First-principles data

When the sodium barium aluminum nitride NaBaAl₃N₄ (P1̄) is calculated with HSE, the E_f is -1.03 eV per atom.

We ran r²SCAN on the barium bismuth aluminum oxide Ba₂BiAlO₆ (R3̄m) and found that its E_f is -2.42 eV per atom.

We ran r²SCAN on the silver tungsten oxide AgWO₄ (P1̄) and found that its E_f is -1.57 eV per atom.

We ran r²SCANh on the calcium palladium tin oxide Ca₂₃PdSn₄O₃₂ (Cmmm) and found that its E_f is -2.86 eV per atom.

We ran r²SCAN+U on the sodium molybdenum oxide Na₃MoO₅ (P4₂/ncm) and found that its E_f is -1.86 eV per atom.

We ran r²SCAN+rVV10 on BaSrO₄ (C2/m) and found that its E_f is -2.16 eV per atom.

When the Ir-Zn compound IrZn (C2/m) (no spin) is calculated with r²SCAN, the E_f is -0.24 eV per atom.

When the zirconium tin iridium telluride Zr₂SnIrTe₂ (P4̄m2) is calculated with r²SCAN, the E_f is -0.75 eV per atom.

When Zn₉B₂N₈ (P2₁3) is calculated with r²SCAN, the E_f is -0.12 eV per atom.

When Li₂Si₇As₆ (C2/m) is calculated with r²SCAN+rVV10, the E_f is -0.22 eV per atom.

When LiTlBa2Mg4W2O8(PO4)4 (R3) is calculated with r²SCAN, the E_f is -2.62 eV per atom.

We ran r²SCAN on Mg₂GeSeBr₂Cl₂ (P3m1) and found that its E_f is -1.48 eV per atom.

When the barium oxide Ba₂O (Pa3̄) is calculated with r²SCAN, the E_f is -1.44 eV per atom.

When the hafnium titanium molybdenum carbide Hf₂TiMoC₄ (P2/m) is calculated with r²SCAN, the E_f is -0.78 eV per atom.

When BiAg₂IF₄ (P4/mmm) is calculated with HSE, the E_f is -1.58 eV per atom.

When the tungsten cobalt boride WCoB (Pnma) is calculated with r²SCAN, the E_f is -0.37 eV per atom.

We ran r²SCAN+rVV10 on MgSnN2 (P3m1) and found that its E_f is -0.43 eV per atom.

We ran r²SCAN on the bismuth copper molybdenum oxide Bi₅CuMo₄O₂₀ (C2/c) and found that its E_f is -1.71 eV per atom.

When the sodium gallium hafnium nitride NaGa₇Hf₂N₁₀ (P3m1) is calculated with r²SCAN, the E_f is -0.92 eV per atom.

When Li3Ni2 (R-3m) is calculated with GGA-PBEsol, the E_f is 0.06 eV per atom.

We ran r²SCAN on the zirconium nickel germanide ZrNiGe (P6̄2m) and found that its E_f is -0.76 eV per atom.

When HfMo3Cl10 (C2/m) is calculated with r²SCAN+rVV10, the E_f is -1.53 eV per atom.

When Nb2VN3 (P-62m) is calculated with r²SCAN, the E_f is -1.28 eV per atom.

When GeF2 (Pnma) is calculated with r²SCAN+D4, the E_f is -2.19 eV per atom. When GeF2 (P212121) is measured, the formation enthalpy is -157.35 kcal/mol (298 K).